| formula | space group | case | functional | result |
|---|---|---|---|---|
| ZrNi4Ru | F-43m, No. 216 | - | DFT (PBEsol) | energy of formation -0.25 eV/atom |
| rhombohedral BiAlO3 | R3c, No. 161 | wavelength: 1064 | crystal optics for second-harmonic generation (r2SCAN+rVV10's bands, shifted to HSE06's gap) | birefringence at 1064 nm 0.054; shortest phase-matched harmonic 604 nm |